DFT results

With r²SCAN, we obtain for the phosphorus–hydrogen complex (P_{Si}–H_{i}) in tetragonal HfSiO4 (I41/amd, no. 141) (charge -2, C1 symmetry) (remark: the structure may be metastable in r2SCAN) a bond length H-Si (the shortest at the defect) of 1.558 Å, a mean distance from P to 3 O neighbours (for the defect's P) of 1.580 Å and a net spin moment of 0 μB.

Calculations on a vacancy of Si next to interstitial H in diamond cubic Si (Fd-3m) (charge 0, Cs symmetry) with PBEsol at r2SCAN's lattice yield a bond length H-Si (at the defect, 64-site cell, one k-point) of 1.519 Å.